[r2SCAN meta-GGA] DyFe5B2 (Immm): shear modulus = 103 GPa, Young's modulus = 258 GPa
[r2SCAN meta-GGA] La4AsTe3 (Cmmm): magnetic moment = 0.00 μB/atom
[derived from a search for surface states (r2SCAN)] Zn2GeSiP4 (I-4) (remark: may differ on a face or cut of like energy): share of the crystal's semilocal gap that the face keeps = 62 %
[r2SCAN+rVV10] 2H-NbTe2 (P63/mmc): barrier to sliding = 2.01 meV/Å², barrier to sliding, at the harder gap if there are two = 2.01 meV/Å²
[DFT (PBEsol)] FeCoSi (Pnma): density = 7.66 g/cm³, energy above competing phases = 59 meV/atom
[r2SCAN meta-GGA] Zr2Se3(010) surface (C2/m): work function = 4.24 eV
[r2SCAN+rVV10] La3HfO (Pm-3m): formation energy = -1.12 eV/atom
[r2SCAN meta-GGA] Y2Zn3 (Cmmm): formation energy = -0.36 eV/atom
[HSE06 hybrid DFT] Na2PdO2 (Immm): calculated least direct gap = 3.77 eV
[r2SCAN+rVV10] Hg5TeS4 (I-4m2), (001) surface: surface energy = 0.25 J/m2
[r2SCAN meta-GGA] KZnGaF6 (P312): formation energy = -2.88 eV/atom
[r2SCAN meta-GGA] M'-lutetium tantalate (P2/c): density = 9.77 g/cm³, cohesive energy = 7.47 eV/atom [measured: LuTaO4 (phase not stated): density = 9.75 g/cm³]
[r2SCAN+rVV10] PrCuGa3 (I4mm): bulk modulus = 94 GPa
[r2SCAN meta-GGA] Pd3Te2(110) surface (Cmcm): work function = 4.81 eV
[r2SCAN+rVV10] LaPt3As (P4/nmm): density = 13.91 g/cm³, cohesive energy = 6.12 eV/atom, states at Fermi level = 0.36 per eV per atom
[DFT (PBEsol)] Nb15IrC8 (Cm), dilute solid solution of iridium: heat of solution of the dopant = 0.84 eV, heat of solution of the dopant at saturation = 2.15 eV, change of volume by one atom of the dopant = -4.0 Å³, binding energy of the dopant with a vacancy = 1.06 eV